First-principles data

| formula | space group | method | remark | energy of mixing from Ba2ZrTiO6 and Sr2ZrTiO6 in the Fm-3m structure [meV/atom] |
|---|---|---|---|---|
| ordered Ba₀.₅Sr₀.₅Zr₀.₅Ti₀.₅O₃ | F4̄3m, No. 216 | HSE06+D3(BJ) | doubtful: it includes the strain energy of another functional's geometry | 4.517 |